[r²SCAN] tetragonal NiAu2Zn4 [I4/mmm]: density of states at the Fermi level with spin-orbit coupling = 0.37 per eV per atom